crystal; symmetry; functional; result
CoRu3Ni4; P4/mmm, no. 123; WC; "density of states within about 0.2 eV of the Fermi level 1.458 states/eV per atom; spin polarisation near the Fermi level -25.82 %; largest spin moment on one atom 1.834 μB"
Li2GeTe3; Imm2; PET-OMAD-S (machine-learned potential); volume 29.4 Å³ per atom